rhombohedral Hf2V3Pt (R-3m, no. 166), -1.5% [0001] uniaxial strain; DFT-r2SCAN; density of states within about 0.2 eV of the Fermi level 0.800 states/eV per atom; energy relative to the unstrained cell 2.821 meV/atom; uniaxial stress, positive in tension -3.558 GPa
hexagonal SrAgSi (P6_3/mmc, no. 194); DFT-r2SCAN; density of states within about 0.2 eV of the Fermi level 0.794 states/eV per atom; Drude plasma energy (mean over directions) 4.688 eV; Drude plasma energy (in the basal plane) 5.675 eV; Drude plasma energy (along c) 1.229 eV; resistivity times mean free path, ρλ (mean over directions) 14.98 10⁻¹⁶ Ω m²; resistivity times mean free path, ρλ (in the basal plane) 10.69 10⁻¹⁶ Ω m²
ZrPt2Ag (P4/mmm); DFT-PBEsol; density of states within about 0.2 eV of the Fermi level 0.285 states/eV per atom; mean Fermi velocity 6.678 10⁵ m/s; shear modulus (Hill average) 65.61 GPa; Young's modulus (Hill average) 176.9 GPa; elastic constant C11 242.4 GPa; elastic constant C12 201.4 GPa
tetragonal TiPdCu (I4mm, no. 107), in the unit cell of HfPdCu; HISS+SOC; density of states within about 0.2 eV of the Fermi level 0.347 states/eV per atom; mean Fermi velocity 4.960 10⁵ m/s
trigonal Ca2Au2PSb (P3m1, no. 156), under 3 GPa pressure; DFT-r2SCAN; density of states within about 0.2 eV of the Fermi level 0.080 states/eV per atom
orthorhombic ZrPd5 (Cmmm, no. 65); r2SCAN+rVV10; density of states within about 0.2 eV of the Fermi level 0.361 states/eV per atom
B1 GaSb; MS2; density of states within about 0.2 eV of the Fermi level 0.559 states/eV per atom; mean Fermi velocity 11.76 10⁵ m/s
Mg4ScAg (P4/mmm); AM05+SOC; density of states within about 0.2 eV of the Fermi level 0.710 states/eV per atom
cubic YbNi4Cd (F-43m, no. 216), under biaxial strain of -2% in the (111) plane; DFT-r2SCAN; density of states within about 0.2 eV of the Fermi level 2.604 states/eV per atom; energy relative to the unstrained cell 9.784 meV/atom; mean in-plane stress, positive in tension -5.911 GPa
tetragonal MgAu5Al (P4/mmm, no. 123); DFT-r2SCAN; density of states within about 0.2 eV of the Fermi level 0.271 states/eV per atom
tetragonal Au3Si (I4/mcm, no. 140); DFT (LDA); density of states within about 0.2 eV of the Fermi level 0.451 states/eV per atom
Co2Al2Si (P-3m1), +2% uniaxial strain along [0001]; DFT-HSE06; density of states within about 0.2 eV of the Fermi level 0.417 states/eV per atom; energy relative to the unstrained cell 3.520 meV/atom; uniaxial stress, positive in tension 4.654 GPa